Within r2SCAN ΔSCF on r2SCAN+rVV10 geometries, a C atom (bonded to H, N and C; C-N 1.35 Å, C-C 1.37 Å) of intact adsorbed pyridine on AlN(0001), with three F for every four top Al atoms (coverage 1.00 per nm²) (remark: its lab check passed, but had no case like this; the slab has an unscreened polarization field; the slab's own field lowers the top's lines by roughly 0.55 eV against the substrate's; a bond of the surface opens) is found to have a core-level C 1s binding energy (from the vacuum level of the adsorbate-free surface, calibrated to one measured line) of 291.86 eV.
Within r2SCAN ΔSCF on r2SCAN+rVV10 geometries, a C atom (in CHF2; bonded to H and 2 F, and to O of the surface) of reacted CF2 (turned into CHF2 (with H from the slab, on O)) on TiN(111), with a full layer of O in the places of the next N, and H on one O in three (coverage 1.08 per nm²) (remark: its lab check passed, but had no case like this; an idealized termination; other products may be lower) is found to have a core-level C 1s binding energy (from the Fermi level, calibrated to one measured line) of 291.52 eV.
Within r2SCAN ΔSCF on r2SCAN+rVV10 geometries, a C atom (in C5H5Co; bonded to H, 2 C and Co; one of 5 alike) of the adsorbed product of the step O-H* + CoCp2 → O-Co(C5H5)* + CpH on hydroxylated monoclinic HfO2(-111), with 2.3 terminal OH and 2.3 bridging OH per nm² (coverage 0.76 per nm²) (remark: its lab check passed, but had no case like this; the product may have lower forms; less sure, as electrons probably drifted into a level that the hole pulls down; functionals disagree widely) is found to have a core-level C 1s binding energy (from the vacuum level of the adsorbate-free surface, calibrated to one measured line) of 289.30 eV.